DFT results

## SbSnTe₄Y, atomically thin sheet
GGA-PBEsol results
theoretical bandgap energy: 0.6 eV

## HgZnSiSe2S2 [P-4], +3% biaxial strain in the (110) plane
mBJ results
electron effective mass m*: 0.30 mₑ

## LaBiAl2O6 [I-42m], -1.5% uniaxial strain along [001]
r²SCAN results
mean atomic volume: 11 A^3/atom

## V4Ni4SnSi3 [P-43m]
GGA-PBE results
magnetic moment per atom: 0.3 μB/atom